Computed values

We ran DFT-PBEsol on tantalum diffusion in the Ir lattice (remark: the same calculation in r2SCAN missed its lab check) and found that its migration energy of the Ta–vacancy pair on Ir sites is 2.95 eV.